## cubic RbKCd$_{2}$F$_{6}$ (space group Fm$\bar{3}$m)
DFT (r2SCAN) results
electron effective mass m*: 0.45 mₑ

## orthorhombic Au$_{2}$MnO$_{3}$ (space group Pmmn)
PBE+U results
maximum atom-resolved spin moment: 4.620 μB